First-principles data

We ran HSE06 on a nearest-neighbor H_i–O_i pair in beta-silicon nitride (charge 0, spin 1/2, about C1 symmetry, nucleus: N with 3 Si at 1.74 Å, 2.53 Å from the atom with the most spin) (remark: this charge is never the stable one) and found that its smallest-magnitude principal value of the ¹⁴N hyperfine tensor is -0.26 MHz, its intermediate-magnitude principal value of the ¹⁴N hyperfine tensor is -0.27 MHz, its A(¹⁴N) principal value (largest in magnitude) is 8.93 MHz and its core contribution to A_iso(¹⁴N) is -2.89 MHz.

When a vacancy of Ga next to interstitial F in wurtzite GaN [P63mc] (charge +1, spin 3/2, about C3v symmetry, nucleus: N with 4 Ga at 1.94 to 1.96 Å, 2.95 Å from the atom with the most spin, mean of 6 alike) is calculated with HSE06 (remark: a state with opposed spins is lower; the ground state is unsure), the smallest-magnitude principal value of the ¹⁴N hyperfine tensor is 0.90 MHz, the intermediate-magnitude principal value of the ¹⁴N hyperfine tensor is 0.91 MHz, the A(¹⁴N) principal value (largest in magnitude) is 2.98 MHz and the core contribution to A_iso(¹⁴N) is -0.63 MHz.

When a nearest-neighbor B_Si–V_O pair in sinoite (disilicon dinitride oxide) (charge 0, spin 1/2, about C1 symmetry, nucleus: N with 3 Si at 1.72 to 1.73 Å, 1.73 Å from the atom with the most spin) is calculated with HSE06, the smallest-magnitude principal value of the ¹⁴N hyperfine tensor is 18.9 MHz, the intermediate-magnitude principal value of the ¹⁴N hyperfine tensor is 19.2 MHz, the A(¹⁴N) principal value (largest in magnitude) is 29.5 MHz and the core contribution to A_iso(¹⁴N) is -2.98 MHz.

We ran HSE06 on a vacancy of Al next to interstitial H in wurtzite AlN [P63mc] (charge +1, spin 3/2, about Cs symmetry, nucleus: N with 3 Al at 1.88 to 1.90 Å, with the most spin, mean of 3 alike) (remark: a state with opposed spins is lower; the ground state is unsure) and found that its smallest-magnitude principal value of the ¹⁴N hyperfine tensor is -4.21 MHz, its intermediate-magnitude principal value of the ¹⁴N hyperfine tensor is -4.30 MHz, its A(¹⁴N) principal value (largest in magnitude) is 33.3 MHz and its core contribution to A_iso(¹⁴N) is -12.4 MHz.